Calculated properties

HSE run on K2TmSbTe4 (space group P2/m, #10) (remark: 4f levels left out) finished: theoretical band gap = 1.75 eV
r²SCAN+rVV10 run on UAs2S6 (space group P4_2/m, #84) finished: E_form = -0.58 eV atom⁻¹
r²SCAN+rVV10 run on SbAsO4 (space group P21/m) finished: stiffness coefficient c11 = 56.5 GPa, stiffness coefficient c12 = 20.3 GPa, stiffness coefficient c13 = 14.2 GPa, stiffness coefficient c22 = 190 GPa, stiffness coefficient c23 = 9.6 GPa, stiffness coefficient c33 = 56.7 GPa
r²SCAN+rVV10 shifted to the HSE06 gap run on ZnGeSe2 (space group P3m1) finished: ordinary refractive index at 589 nm = 4.19, RI at 589 nm (along c) = 4.10
r²SCAN run on HfPdZn4 (space group P6/mmm, #191) finished: imaginary part of the interband dielectric function at 3 eV = 13, imaginary part of the interband dielectric function at 5 eV = 8.0
r²SCAN run on K3NaZr2O6 (space group C2/m, #12) finished: electron eff. mass (3° off the (100) normal) = 1.1 m₀, electron mass parallel to the b-axis = 1.1 m₀, effective mass m_n* for electrons 3° away from the c axis = 1.3 m₀
r²SCAN+rVV10 run on Y2SnI2 (space group R-3m, #166) finished: Y–Sn nearest-neighbor distance = 3.03 Å, Y–I nearest-neighbor distance = 3.17 Å
r²SCAN run on Ti3NbIn2C2 (space group P3m1) finished: unscreened intraband plasma energy = 2.82 eV, minimum unscreened ħω_p over polarizations = 1.66 eV, lowest volume plasmon energy E_p = 15.76 eV, total solar absorptance of an opaque surface = 48 %, visible light transmittance of a 10 nm film = 23 %, hyperbolic bandwidth = 0.00 eV